| Formula | Symmetry | Case | Functional | Result |
|---|---|---|---|---|
| Ag7Cu | #123 | - | mBEEF | density of states within about 0.2 eV of the Fermi level 0.267 states/eV per atom |
| HfTiW2C3 | Cm | on the lattice of TiNbW2C3 | mBEEF | density of states within about 0.2 eV of the Fermi level 0.324 states/eV per atom |
| Pd4Co5 | #139 | - | r²SCAN | density of states within about 0.2 eV of the Fermi level 0.747 states/eV per atom; spin polarisation near the Fermi level -68.07 %; largest spin moment on one atom 2.064 μB |
| W2Ru5Co | #38 | - | HSE12 | density of states within about 0.2 eV of the Fermi level 0.470 states/eV per atom |